Simulation summary

IrRuO4 [Cmmm], (010) in-plane biaxial strain of -0.8% | DFT-PBEsol | cell volume per atom 10.3 A^3/atom